[HSE06@PBE] ZrOSe (space group P-4m2): computed band gap = 1.9 eV
[LDA] Ta2NbCN2 (space group Pm), +1.5% biaxial strain in the (100) plane: D(E) averaged from about 0.2 eV below to about 0.2 eV above EF = 0.236 states/eV per atom
[PET-OMat-S (machine-learned potential)] LiLaTa2O7 (space group #119): mean atomic volume = 14 Å³ per atom
[PBE] FeCoB (space group #8): avg. NN distance at the Co site (15 neighbors) = 2.474 Å
[PET-MAD-S 1.6+D3(BJ) (machine-learned potential)] W2MoS5Se (space group #8), ε_[010] = +1%, uniaxial: elastic strain energy = 1.290 meV atom⁻¹, uniaxial stress σ (positive in tension) = 2.205 GPa
[PET-OMat-S (machine-learned potential)] Ge3Sn3N8 (space group #146): formation energy from the elements = 0.2 eV atom⁻¹
[PBEsol] MgFeTe2 (space group #156): maximum atom-resolved spin moment = 3.162 μ_B
[r2SCAN] Ni4OF6 (space group #186): total magnetic moment per atom = 0.0 μB per atom
[PBE] MgNi2AgGe2 (space group Pmn21): maximum distance from Ag to its first-shell neighbors = 3.526 Å
[PBE] Cu2ZnGeTe4 (space group I-42m), +1% biaxial strain in the (100) plane: computed band gap = 0.0 eV
[PET-OMat-S (machine-learned potential)] Ni8GeSi3 (space group #6): mean atomic volume = 11 Å³ per atom
[PBEsol] In2Ga3P2As3 (space group #44), ε_[001] = -3%, uniaxial: CBM effective mass = 0.03 m_e